First-principles data

rev-vdW-DF2 predicts that solid Tl(C12H28NP2S2) (C12H28NP2S2 has SMILES CC(C)P(=S)(N=P([S-])(C(C)C)C(C)C)C(C)C) (2 formula units per primitive cell of the P-1 molecular crystal) (remark: the crystal's vibrations may need more k-points) has a Γ-point frequency of the lowest optical branch of 25 1/cm.